* one Y atom on free-standing monolayer h-BN with a single B vacancy whose 3 rim atoms are replaced by O: RPBE on r²SCAN+rVV10 geometries (remark: the same calculation in r2SCAN+rVV10 missed its lab check) binding energy (at its deepest site, against the free atom, positive if bound) 0.46 eV, energy relative to the free atom (at the transition state for passing through) 1.35 eV, energy relative to an adatom on the pristine sheet (at its deepest site) -0.52 eV, energy relative to an adatom on the pristine sheet (at the transition state for passing through) 1.29 eV
* single Re atom on free-standing ML 1H-WS<sub>2</sub> with one empty S column: RPBE on r²SCAN+rVV10 geometries (remark: the same calculation in r2SCAN+rVV10 missed its lab check; a second code binds it more weakly) binding energy (at its deepest site, against the free atom, positive if bound) 3.26 eV, energy relative to the free atom (at the transition state for passing through) -0.14 eV
* Cu (Fm-3m), Mg-O pair (Mg on Cu's site and interstitial O), 108-site supercell: PBEsol on rescaled r²SCAN geometries (remark: not checked against measurements) binding energy (of the most stable configuration found, positive if they attract) 0.750 eV
* single In adatom on suspended graphene containing a H-passivated divacancy, one H on each of its 4 edge atoms: rev-vdW-DF2 on r²SCAN+rVV10 geometries (remark: the same calculation in r2SCAN+rVV10 missed its lab check) binding energy (at its deepest site, against the free atom, positive if bound) 1.03 eV, energy relative to the free atom (at the transition state for passing through) 2.39 eV, energy relative to an adatom on the pristine sheet (at its deepest site) -0.09 eV, energy relative to an adatom on the pristine sheet (at the transition state for passing through) 3.33 eV
* one Hf atom on free-standing monolayer 1H-MoS2 with a vacancy of one Mo and three of its S neighbours (cut from the upper face): r²SCAN+rVV10 (remark: this method missed its lab check) binding energy (at its deepest site, against the free atom, positive if bound) 8.77 eV, energy relative to bulk Hf (at its deepest site) -2.08 eV, energy relative to an adatom on the pristine sheet (at its deepest site) -5.97 eV
* one Nb atom on free-standing pristine monolayer 1H-TaS2: r²SCAN+rVV10 on rev-vdW-DF2 geometries (remark: this method missed its lab check; noisy, as this method makes the sheet falsely magnetic) binding energy (at its deepest site, against the free atom, positive if bound) 5.94 eV, energy relative to the free atom (at the transition state for passing through) -2.71 eV
* one Cu atom on free-standing monolayer 1H-TaS2 with O in place of one S of the upper face: RPBE on rev-vdW-DF2 geometries (remark: the same calculation in r2SCAN+rVV10 missed its lab check) binding energy (at its deepest site, against the free atom, positive if bound) 2.52 eV, energy relative to the free atom (at the transition state for passing through) 0.48 eV, energy relative to an adatom on the pristine sheet (at its deepest site) -0.07 eV, energy relative to an adatom on the pristine sheet (at the transition state for passing through) 2.94 eV
* single Ti atom on free-standing monolayer 1H-MoS<sub>2</sub> doped with O at both S sites of one column: rev-vdW-DF2 on r²SCAN+rVV10 geometries (remark: the same calculation in r2SCAN+rVV10 missed its lab check; a lower state that displaces an atom of the sheet isn't counted) binding energy (at its deepest site, against the free atom, positive if bound) 3.80 eV, energy relative to an adatom on the pristine sheet (at its deepest site) -1.08 eV
* one Ga atom on free-standing monolayer 1T-PtS2 with two S vacancies, one in each face and as close as they can be: r²SCAN+rVV10 (remark: this method missed its lab check; the empty opening is metastable) binding energy (at its deepest site, against the free atom, positive if bound) 3.67 eV, energy relative to the free atom (at the transition state for passing through) -2.39 eV, energy relative to bulk Ga (at its deepest site) -0.64 eV, energy relative to bulk Ga (at the transition state for passing through) 0.64 eV, energy relative to an adatom on the pristine sheet (at its deepest site) -1.87 eV, energy relative to an adatom on the pristine sheet (at the transition state for passing through) -0.59 eV
* Mn single atom on a free-standing 1H-WSe<sub>2</sub> monolayer with a single O-for-Se substitution in the top Se layer: r²SCAN+rVV10 (remark: this method missed its lab check) binding energy (at its deepest site, against the free atom, positive if bound) 1.13 eV, energy relative to the free atom (at the transition state for passing through) 0.85 eV, energy relative to bulk Mn (at its deepest site) 2.32 eV, energy relative to bulk Mn (at the transition state for passing through) 4.31 eV, energy relative to an adatom on the pristine sheet (at its deepest site) -0.62 eV, energy relative to an adatom on the pristine sheet (at the transition state for passing through) 1.36 eV
* one Cr atom on free-standing monolayer 1T-ZrS2 with one S vacancy in the upper face: RPBE on r²SCAN+rVV10 geometries (remark: the same calculation in r2SCAN+rVV10 missed its lab check) binding energy (at its deepest site, against the free atom, positive if bound) 2.49 eV, energy relative to the free atom (at the transition state for passing through) 0.02 eV, energy relative to an adatom on the pristine sheet (at its deepest site) -0.02 eV, energy relative to an adatom on the pristine sheet (at the transition state for passing through) 2.50 eV
* individual Mn atom on free-standing graphene with a pore-6 defect (six atoms of one ring removed) and 6 O substitutionals on the rim sites: rev-vdW-DF2 on r²SCAN+rVV10 geometries (remark: the same calculation in r2SCAN+rVV10 missed its lab check) binding energy (at its deepest site, against the free atom, positive if bound) 0.88 eV, energy relative to the free atom (at the transition state for passing through) 0.18 eV, energy relative to an adatom on the pristine sheet (at its deepest site) -0.69 eV, energy relative to an adatom on the pristine sheet (at the transition state for passing through) 0.38 eV
* single Rh adatom on suspended graphene with one C vacancy, biaxially stretched by 4%: RPBE on r²SCAN+rVV10 geometries (remark: the same calculation in r2SCAN+rVV10 missed its lab check) binding energy (at its deepest site, against the free atom, positive if bound) 8.32 eV, energy relative to the free atom (at the transition state for passing through) -6.09 eV, energy relative to an adatom on the pristine sheet (at its deepest site) -7.00 eV, energy relative to an adatom on the pristine sheet (at the transition state for passing through) -4.77 eV
* one Ca atom on unsupported monolayer h-BN with one missing N atom: RPBE on r²SCAN+rVV10 geometries (remark: the same calculation in r2SCAN+rVV10 missed its lab check) binding energy (at its deepest site, against the free atom, positive if bound) 0.98 eV, energy relative to the free atom (at the transition state for passing through) 2.60 eV, energy relative to an adatom on the pristine sheet (at its deepest site) -1.08 eV, energy relative to an adatom on the pristine sheet (at the transition state for passing through) 2.50 eV
* one Sb atom on free-standing monolayer 1T-SnS2 with one S vacancy in the upper face: r²SCAN+rVV10 (remark: this method missed its lab check) binding energy (at its deepest site, against the free atom, positive if bound) 2.47 eV, energy relative to the free atom (at the transition state for passing through) -0.10 eV, energy relative to bulk Sb (at its deepest site) 0.32 eV, energy relative to bulk Sb (at the transition state for passing through) 2.69 eV, energy relative to an adatom on the pristine sheet (at its deepest site) -1.76 eV, energy relative to an adatom on the pristine sheet (at the transition state for passing through) 0.61 eV
* lone Cs atom on a substrate-free pristine 1H-WSe<sub>2</sub> single layer: r²SCAN+rVV10 (remark: this method missed its lab check) binding energy (at its deepest site, against the free atom, positive if bound) 1.46 eV, energy relative to the free atom (at the transition state for passing through) 10.16 eV, energy relative to bulk Cs (at its deepest site) -0.68 eV, energy relative to bulk Cs (at the transition state for passing through) 10.94 eV
* one Re atom on a free-standing pristine PtSe<sub>2</sub> monolayer with the octahedral 1T structure: r²SCAN+rVV10 (remark: this method missed its lab check; a second code binds it more weakly) binding energy (at its deepest site, against the free atom, positive if bound) 4.56 eV
* free-standing h-BN monolayer with one N vacancy and one Se atom on its surface, the relaxed defect's two sides differ, and one is called the upper: HSE06-D3(BJ) on r²SCAN+rVV10 geometries (remark: barely checked against measurements) binding energy (at its deepest site, against the free atom, positive if bound) 5.03 eV, energy relative to an adatom on the pristine sheet (at its deepest site) -4.55 eV
* one iridium atom on an unsupported 1T-phase PtSe<sub>2</sub> monolayer with one selenium vacancy on the upper side: rev-vdW-DF2 on r²SCAN+rVV10 geometries (remark: the same calculation in r2SCAN+rVV10 missed its lab check) binding energy (at its deepest site, against the free atom, positive if bound) 5.60 eV, energy relative to an adatom on the pristine sheet (at its deepest site) -1.47 eV
* Zn adatom on porous free-standing graphene lacking one six-atom ring, the 6 dangling-bond edge atoms each capped by one F: RPBE on r²SCAN+rVV10 geometries (remark: the same calculation in r2SCAN+rVV10 missed its lab check; a lower state that displaces an atom of the sheet isn't counted; a site away from the opening is lower) binding energy (at its deepest site, against the free atom, positive if bound) -0.04 eV, energy relative to an adatom on the pristine sheet (at its deepest site) -0.05 eV
* lone Ta atom on a substrate-free pristine 1H-WSe<sub>2</sub> single layer: RPBE on r²SCAN+rVV10 geometries (remark: the same calculation in r2SCAN+rVV10 missed its lab check; a lower state that displaces an atom of the sheet isn't counted) binding energy (at its deepest site, against the free atom, positive if bound) 1.90 eV
* one Bi atom on free-standing monolayer 1H-MoSe2 with two neighbouring empty Se columns: RPBE on r²SCAN+rVV10 geometries (remark: the same calculation in r2SCAN+rVV10 missed its lab check) binding energy (at its deepest site, against the free atom, positive if bound) 2.28 eV, energy relative to the free atom (at the transition state for passing through) 0.17 eV, energy relative to an adatom on the pristine sheet (at its deepest site) -2.32 eV, energy relative to an adatom on the pristine sheet (at the transition state for passing through) 0.13 eV
* one K atom on free-standing single-layer h-BN with a one-ring hole of six atoms, mono-H-terminated at its 6 rim atoms: HSE06+rVV10 on r²SCAN+rVV10 geometries (remark: the same calculation in r2SCAN+rVV10 missed its lab check) binding energy (at its deepest site, against the free atom, positive if bound) 0.20 eV, energy relative to the free atom (at the transition state for passing through) 1.64 eV, energy relative to an adatom on the pristine sheet (at its deepest site) 0.00 eV, energy relative to an adatom on the pristine sheet (at the transition state for passing through) 1.83 eV
* one tungsten atom on an unsupported 1T-HfSe<sub>2</sub> monolayer with two selenium vacancies, one on each side, at the closest possible distance: rev-vdW-DF2 on r²SCAN+rVV10 geometries (remark: the same calculation in r2SCAN+rVV10 missed its lab check; includes a lasting relaxation of the sheet; the empty opening is metastable) binding energy (at its deepest site, against the free atom, positive if bound) 5.71 eV, energy relative to an adatom on the pristine sheet (at its deepest site) -0.79 eV